Simulation summary

4H-SiC(0001) with a monolayer of OH (one on each top Si site), surface O atom (bonded to Si, and to Ti of the adsorbate; level with the adsorbate-free surface's top heavy atom) beside the adsorbed product of the step O-H* + Ti(NMe2)4 → O-Ti(NMe2)3* + HNMe2, coverage = 1.02/nm2 | r2SCAN on r2SCAN+rVV10 geometries (remark: an idealized termination; the product may have lower forms) | Bader charge on O in the ground state -1.46 e | Bader charge of O with the core hole (hole charge included) -0.87 e
alpha-aluminum(III) oxide, Ge-for-Al substitution neighboring a Ge-for-Al substitution, net charge 0 e | DFT-r2SCAN | O Bader charge averaged over 3 atoms located 1.6 Å from the center of the defect -1.52 e | O Bader charge averaged over 3 atoms located 2.8 Å from the center of the defect -1.60 e | Al Bader charge averaged over 2 atoms located 2.8 Å from the center of the defect 2.52 e | O Bader charge averaged over 3 atoms located 2.9 Å from the center of the defect -1.55 e | Al Bader charge averaged over 3 atoms located 3.0 Å from the center of the defect 2.52 e | O Bader charge averaged over 2 atoms located 4.6 Å from the center of the defect -1.68 e
monoclinic HfO2 [P21/c], Nb on Hf's site next to Sr on Hf's site, charge -1 | DFT-r2SCAN | Bader charge on a single O atom at 1.3 Å from the defect centre -1.22 e | Bader charge on a single O atom at 1.4 Å from the defect centre -1.18 e | Bader charge on a single O atom at 2.4 Å from the defect centre -1.24 e | net Bader charge of one oxygen atom located 2.7 Å from the center of the defect, for the lower-valued of 2 kinds of site there -1.35 e | q_Bader(O) for one atom 2.7 Å from the defect center (higher of 2 distinct values at this distance) -1.28 e | Bader charge on a single O atom at 2.8 Å from the defect centre -1.33 e
hydroxylated α-cristobalite SiO₂(101) (single silanols, 4.9 OH/nm²), O atom (in a molecule with no bond to the surface; bonded to B and C; accepting an H bond from O; one of 3 alike) of intact adsorbed B(OMe)3, coverage = 0.61/nm2 | r2SCAN on r2SCAN+rVV10 geometries | Bader charge on O in the ground state -1.38 e | Bader charge of O with the core hole (hole charge included) -0.78 e | adsorbate Bader electron gain in the core-hole state (overstates charge transfer) 0.08 | spread of initial-state O 1s binding-energy shifts over like sites (maximum minus minimum) 0.11 eV
alpha-tin(II) oxide [P4/nmm, No. 129], O-site vacancy neighboring a K-for-Sn substitution, net charge +1 e | DFT-r2SCAN | O Bader charge averaged over 2 atoms located 2.4 Å from the center of the defect -1.31 e | Bader charge on a single Sn atom at 3.0 Å from the defect centre 1.25 e | Sn Bader charge averaged over 2 atoms located 3.1 Å from the center of the defect 1.25 e | O Bader charge averaged over 2 atoms located 3.1 Å from the center of the defect -1.31 e | Bader charge on a single O atom at 3.2 Å from the defect centre -1.32 e | Sn Bader charge averaged over 2 atoms located 3.8 Å from the center of the defect 1.31 e
cubic Sc2O3 [Ia-3], Al on Sc's site next to F on O's site, charge -1, on the Sc site with 6 O at 2.12 Å | DFT-r2SCAN | Bader charge on a single O atom at 4.6 Å from the defect centre -1.38 e | Bader charge on a single O atom at 4.8 Å from the defect centre -1.38 e | Bader charge on a single Sc atom at 5.2 Å from the defect centre 1.90 e | Bader charge on a single Sc atom at 6.2 Å from the defect centre 2.07 e
hydroxylated (0001) slab of wurtzite ZnO (bridging OH: 5.6 nm⁻²), O atom (in C2H7InNO; bonded to H and In) of the adsorbed product of the step O-In(NMe2)2* + H2O → O-In(NMe2)(OH)* + HNMe2 (earlier: In(NMe2)3 monomer binds at O-H and loses NMe2 as HNMe2), coverage = 0.92/nm2 | r2SCAN on r2SCAN+rVV10 geometries (remark: the slab has an unscreened polarization field; the product may have lower forms) | Bader charge on O in the ground state -1.24 e | Bader charge of O with the core hole (hole charge included) -0.74 e | adsorbate Bader electron gain in the core-hole state (overstates charge transfer) 0.29
single O atom inserted into amorphous Pd₈₀Si₂₀, in one cell, at the highest saddle of the easiest endless path, with nearby atoms Si 1.73, Si 1.96, Pd 2.24, Pd 2.26, Pd 2.32 Å away | DFT-r2SCAN (remark: a learned potential made the glass) | Bader atomic charge q(O) -1.41 e | estimated oxygen partial volume v_O 8.1 Å3 | largest displacement magnitude among host atoms (on Pd) 0.57 Å